Computed values

atomic H adsorbed on GaN(10-10), with one NH2 on each top Ga and one H on each top N, 1.01 adsorbates per nm² by RPBE-D3//r²SCAN+rVV10 (remark: not checked against measurements; a self-trapped state could be lower; the gap nearly closes, so it's sensitive to the cell and method) -> adsorption energy (negative if bound) -1.30 eV, adsorption energy (against half a free H2 molecule) 0.99 eV
rutile-structured TiO2 with Ti-site Sn substitution (1 in 8 f.u.), P1 structure, (101) film constrained to the SnO2 lattice, directions refer to the ideal rutile cell, single-domain response at fixed strain and 0 K by r²SCAN+rVV10 with PBEsol's Born charges and ε∞ (remark: this method missed its lab check; for one orientation of the dopants; the cell is polar, so this may be a frozen ferroelectric's response; undoped rutile TiO2 comes out much too soft) -> lowest principal static permittivity 77.0, middle principal static permittivity 96.7, highest principal static permittivity 136
SiO2(101) surface (α-cristobalite) bearing 4.9 OH/nm² as single silanols, reaction O-AlMe(OiPr)* + O3 → O-Al(OiPr)(CH2-OOOH)* (oxidant's insertion; following O-H* + AlMe2(OiPr) → O-AlMe(OiPr)* + CH4; the grafted Al is bonded to one O and one OH of the surface), A = 1.63 nm² per surface cell by r²SCAN+rVV10 (remark: not checked against measurements) -> adsorption energy before reaction (negative if bound) -0.43 eV, reaction energy (from the separated reactants to the product) -1.84 eV, reaction energy (from the separated reactants to the product, at the best site found) -2.35 eV
gas-phase DEA channel Pd(PF3)3 + e⁻ → Pd(PF3)2 + PF3⁻ by B2GP-PLYP-D3(BJ)//ωB97X-D3(BJ) (remark: not checked against measurements) -> thermochemical threshold energy at 0 K 1.45 eV